Simulation summary

Tm2GaGe [P21/m] by r2SCAN meta-GGA (remark: 4f moments left out) → net magnetization 0.00 μB/atom
NiRhGe [Pnma], (210) surface, no spin by r²SCAN+rVV10 → surface formation energy 1.97 J/m^2
ZnBe2Te3 [Cc] by r²SCAN+rVV10 → lattice thermal conductivity along the most conductive direction at room temperature (BTE, r2SCAN) 19.53 W m⁻¹ K⁻¹, gain in phonon thermal conductivity at room temperature on removing isotope scattering (r2SCAN with a dispersion correction) 7.9 %
SrGa2As2 [P2/m], temperature: 300, bands: hse06, carriers: electrons, doping: 18 by r²SCAN's bands fitted to HSE06's (with spin-orbit coupling) → HSE06+SOC band gap of the bands used 0.83 eV
alpha-Fe6Ga5, (001)-oriented surface by r2SCAN meta-GGA → surface formation energy 1.62 J/m^2
Cs2GeAs2 [Ibam] by vdW-DF-cx → D_calc 4.52 g cm⁻³, energy relative to competing phases -40 meV atom⁻¹
Y2FeCrO6 [P21/c], gap: own, wavelength: 589, thickness: 500 by r²SCAN+U → calculated optical absorption edge minus bandgap 0.19 eV, calculated Kane energy at the minimum direct band gap 0.09 eV, refractive index n (λ = 589 nm) 2.57, 589 nm birefringence 0.153
Zr2Ti2N3 [C2/m], (31-1)-oriented surface by r2SCAN meta-GGA → surface formation energy 1.63 J/m^2
Mo3Si4 [I4/mmm] by r2SCAN meta-GGA → r2SCAN square-wire resistivity ρ (w = 8 nm, T = 300 K, any SOC correction included) 76.6 uOhm cm, r2SCAN Drude scattering time τ of electrons at room temperature, including any SOC correction 23.6 fs, electrical resistivity due to phonon scattering at 77 K in the Ziman approximation, using r2SCAN with any correction for spin-orbit interaction 3.18 uOhm cm, r2SCAN plasma frequency 2.35 eV, temperature coefficient of the phonon-limited resistivity at room temperature (r2SCAN, with any spin-orbit correction) 0.406 % per K, resistivity anisotropy ρ_max/ρ_min (r2SCAN, with any spin-orbit correction) 1.10
SrMnCl4 [I41/a] by r²SCAN+U+rVV10 → E_f -2.22 eV atom⁻¹
NbPt2 [Immm], gap: HSE06, wavelength: 365, period: 100, width: 30, height: 150 by PBEsol, with independent particles → film refractive index at 365 nm 3.45, extinction coefficient k of the film at 365 nm 3.78
VSe [P63/mmc] by r2SCAN meta-GGA → D_calc 5.86 g cm⁻³, energy relative to competing phases -107 meV atom⁻¹, cohesive energy 4.66 eV atom⁻¹
Li4TaNb3O12 [R3], (10-11)-oriented surface by r2SCAN meta-GGA → surface formation energy 1.17 J/m^2
MAX-phase Ta2GaC by Eliashberg theory (on r²SCAN's linear response, with PBEsol's spin-orbit correction) → γ (r2SCAN, with SOC correction if any) 5.76 mJ/(mol K²), anisotropic Eliashberg T_c (r2SCAN, with any spin-orbit correction) 1.1 K, λ 0.47, T_c from the isotropic Eliashberg equations using r2SCAN with any SOC correction applied 1.0 K, clean-limit λ_L (r2SCAN, SOC-corrected where applicable) 49 nm, clean-limit coherence length (r2SCAN, with any SOC correction) 495 nm
Mn2FeTaO6 [R3] by r2SCAN meta-GGA → bulk modulus B 168 GPa
TiCu5 [F-43m], (211)-oriented surface by r2SCAN meta-GGA → surface formation energy 1.80 J/m^2